According to TPSS, Nb substituting for Ir in IrO2 (Pa-3) (1 in 8) has a D(E) averaged from about 0.4 eV below to about 0.4 eV above EF of 0.478 states/eV per atom.
According to SCAN, Ni on the Pt site in half-Heusler BiPtLu (dopant: Ni, 12.5%) has a D(E) averaged from about 0.4 eV below to about 0.4 eV above EF of 0.065 states/eV per atom.
At the r²SCAN level, the (10-11) surface of Sn4As3 (R-3m) (10.7 Å film) shows a workfunction of 4.5 eV.
According to LAK, WC-type tungsten mononitride has a D(E) averaged from about 0.4 eV below to about 0.4 eV above EF of 0.514 states/eV per atom.
At the LDA level, ordered Sn0.125Si0.375Ge0.5 (P-43m, No. 215) shows a mixing energy relative to SiGe and SnGe in the F-43m structure of 32.70 meV atom⁻¹.
According to GGA-PBEsol, a (10-10)-oriented surface of Ta2ZrC3 (P-3m1, No. 164) (5.5 Å thick film) has a workfunction of 4.6 eV.
At the MACE-MPA-0 (machine-learned potential) level, IrNi (P4/mmm, No. 123) (remark: doubtful: the cell and its end members may not have kept one structure) shows a ΔE_mix vs. Fm-3m Ir and Fm-3m Ni of 62.43 meV atom⁻¹.
According to SevenNet-l3i5 (machine-learned potential), a neutral La interstitial in lanthanum hexaboride (Pm-3m, No. 221) (La-rich environment, 28 atoms per supercell) has an E_f of 6.4 eV.
According to MACE-MPA-0 (machine-learned potential), the (100) surface of Cd4ZnTe5 (Imm2) (4.6 Å film) has a surface energy σ of 0.1 J/m².
At the rVV10 level, a (11-20) film of titanium monoxide (with a thickness of about 8 Å) shows a computed Eg of 0.0 eV.
According to WC, C on the O site in rutile hafnium oxide (P42/mnm, No. 136) (1 of 16 replaced) has a computed largest spacing between adjacent energy levels near the Fermi level of 1.210 eV and a computed ε(lowest unoccupied) − ε(highest occupied) of 0.000 eV. Experimentally, undoped HfO2 (amorphous) has a band gap of 5.7 eV (electron energy loss spectroscopy).
At the HSE06@PBE level, Ca3P2O8 (R-3m, No. 166) shows a computed Eg of 7.6 eV.
At the GGA-PBEsol level, a sheet of ordered Zr0.5Ti0.5Te1.25Se0.75 shows an E_form of -0.9 eV atom⁻¹.
At the HSE06@PBE level, GeSi2 (P3m1, No. 156) shows a computed largest spacing between adjacent energy levels near the Fermi level of 1.001 eV and a computed ε(lowest unoccupied) − ε(highest occupied) of 1.001 eV.
According to PET-OMat-S (machine-learned potential), ordered Al0.5In0.5GaS3 (R3, No. 146) has a GH of 25.29 GPa, an isotropic Young's modulus in the Voigt–Reuss–Hill (VRH) scheme of 68.59 GPa, a largest normal-mode wavenumber at the simulation cell's Brillouin-zone center of 354.5 1/cm, a mixing energy relative to InGaS3 and AlGaS3 in the R3c structure of 2.320 meV atom⁻¹, a VRH Poisson's ratio of 0.356 and a polycrystalline longitudinal sound velocity of 5.293 km/s.
At the r²SCAN+rVV10 level, a (11-20)-oriented surface of PbTaS2 (P63/mmc, No. 194) (8.2 Å thick film) shows a workfunction of 4.0 eV.
According to GGA-PBEsol, F on the O site in PdLi2O2 (Immm, No. 71) (1 of 18 replaced) has a net magnetic moment of the simulation cell (spin only) of 1 μ_B and a highest spin moment of any atom of 0.294 μ_B.
At the GGA-PBE level, a (11-20)-oriented surface of ordered In0.5Ga0.5Sb (P3m1, No. 156) (4.5 Å thick film) shows an ionization energy of 4.8 eV.
At the GGA-PBEsol level, the (100) surface of PbZnPF (P4/nmm) (7.9 Å film) shows a surface energy σ of 0.5 J/m².
According to GFN1-xTB (tight binding), Ti4TaC5 (R-3m, No. 166) has an elastic stiffness coefficient c44 of 170.4 GPa and a VRH Poisson's ratio of 0.247.
At the LAK level, Ag on the Zn site in ordered Cd0.75Zn0.25S0.5Se0.5 (P3m1, No. 156) (1 of 4 replaced) (remark: doubtful: it includes the strain energy of another functional's geometry) shows an energy of substitution of 2.1 eV.
According to PET-OMAD-S+D3(BJ) (machine-learned potential), Ga on the Ti site in rutile titanium dioxide (P42/mnm, No. 136) (biaxial ε∥ = +1.2% on (001), doping level 1/8) has an energy of substitution of 5.3 eV.
At the revPBE+D3(BJ) level, ordered Ba1.5Sr0.5H3NSe6 (P-6, No. 174) (remark: doubtful: it includes the strain energy of another functional's geometry) shows an E_form of -0.5 eV atom⁻¹.
At the GGA-PBE level, a (110)-oriented surface of C54 titanium disilicide (8.2 Å thick film) (remark: doubtful: it includes the strain energy of another functional's geometry) shows a surface energy σ of 2.2 J/m².